First-principles data

At the r2SCAN meta-GGA level, a (11-20)-oriented Co2Sn3Te3 surface [R-3, #148] (terminated by a half-occupied layer of Te, with 2 Sn beneath, from the bulk band edges) shows an ionization energy of 4.9 eV. At the r2SCAN+rVV10 level, the (10-1) face of lanthanum diselenide (LaSe2) [P21/c, #14] (La-terminated, with Se beneath, from the bulk band edges) shows an ionization energy of 4.4 eV. At the HSE06 hybrid DFT level, a (100)-oriented CaZnSbF surface [P4/nmm, #129] (CaZnSbF-terminated, with CaZnSbF beneath, from the bulk band edges) shows an ionization energy of 3.7 eV. At the HSE06 hybrid DFT level, the (100) face of SnO(SO4) [C2/c, #15] (O-terminated, with O and SnOS beneath, from the bulk band edges) shows an ionization energy of 9.7 eV. At the r2SCAN meta-GGA level, a (100)-oriented VIrGe surface [F-43m, #216] (terminated by a half-occupied layer of Ir, with VGe beneath, from the bulk band edges) shows an ionization energy of 4.7 eV. At the HSE06 hybrid DFT level, a (001)-oriented Rb2GeS3 surface [C2/m, #12] (S-terminated, with Rb beneath, from the bulk band edges) shows an ionization energy of 5.6 eV. At the HSE06 hybrid DFT level, the (10-1) surface of CsCeF5 [P21/c] (ending in F (out of 3 F) over F, half a plane of F, 2 F, F, CsCeF3, Cs2Ce2F2, CsCeF3, F, 2 F and 3 F, from the bulk band edges) shows an ionization energy of 9.9 eV. At the HSE06 hybrid DFT level, a (120)-oriented Ga2GeO4 surface [Ama2, #40] (terminated by a half-occupied layer of O, with O and Ga beneath, from the bulk band edges) shows an ionization energy of 7.3 eV. At the HSE06 hybrid DFT level, the (103) surface of Lu2MoO6 [I-42m] (ending in O over O and Lu, from the bulk band edges) shows an ionization energy of 8.4 eV. According to r2SCAN meta-GGA, a (110)-oriented LaCu7O12 surface [Im-3, #204] (terminated by 2 O, with O beneath, from the bulk band edges) has an ionization energy of 6.4 eV. According to HSE06 hybrid DFT, a (010)-oriented Mg2CdZn2Se5 surface [Imm2, #44] (ZnSe-terminated, with CdSe beneath, from the bulk band edges) has an ionization energy of 6.4 eV. According to r2SCAN+rVV10, a (102)-oriented tetragonal CsPb2Cl5 surface (Pb-terminated, with 2 Cl beneath, from the bulk band edges) has an ionization energy of 6.6 eV.